Q: What does r2SCAN+rVV10 give for rhombohedral CsY3S4 [R-3m, no. 166]?
A: The B0 is 67 GPa.

Q: What does r2SCAN give for CuAuTlP2 [Cmcm]?
A: The B0 is 80 GPa.

Q: What does PBEsol give for hexagonal ScAs [P63/mmc, no. 194]?
A: The B0 is 92 GPa.

Q: What does r2SCAN give for rhombohedral Li6Pt2Cu [R-3m, no. 166]?
A: The B0 is 63 GPa.

Task: estimate the r2SCAN+rVV10 result for tetragonal Sr4SbTe2Br [I4/mmm, no. 139].
Answer: B0 33 GPa

Task: estimate the r2SCAN+rVV10 result for TlCuCd2S4 [Pmn21].
Answer: B0 65 GPa

Q: What does r2SCAN+rVV10 give for monoclinic AgCd3Pd(PO4)3 [C2/c, no. 15]?
A: The B0 is 99 GPa.

Task: estimate the r2SCAN+D4 result for orthorhombic LaHgSb [Cmcm, no. 63].
Answer: B0 45 GPa

Task: estimate the r2SCAN result for tetragonal CoN [P42/mnm, no. 136].
Answer: B0 172 GPa

Task: estimate the r2SCAN result for cubic Li12CH16 [I-43m, no. 217].
Answer: B0 22 GPa

Task: estimate the r2SCAN result for monoclinic Ta3GeSi5 [C2, no. 5].
Answer: B0 191 GPa

Task: estimate the r2SCAN result for trigonal Zr20Sb12N3Br [P-31m, no. 162].
Answer: B0 113 GPa

Task: estimate the r2SCAN result for rhombohedral Li3Ta8Ir8Al3Sn5 [R3m, no. 160].
Answer: B0 194 GPa

Q: What does r2SCAN give for cubic LiCu3HfS4 [P-43m, no. 215]?
A: The B0 is 53 GPa.

Task: estimate the r2SCAN result for orthorhombic Zr36Ni11SnN12 [Pmm2, no. 25].
Answer: B0 162 GPa

Q: What does r2SCAN+rVV10 give for Hg5Cd5Te2Se2S6 [I-4]?
A: The B0 is 53 GPa.